compound & system & functional & remark & segregation energy from a substitutional site in bulk Ti (negative if bound) [eV] \\
\hline
hcp-Ti STGB (10-12)[1-210] with Cd solute & segregation site: most compressed Ti, boundary area per solute atom = 0.81 nm² & r²SCAN & this method missed its lab check; the host has moments that may be an artifact & -0.08 \\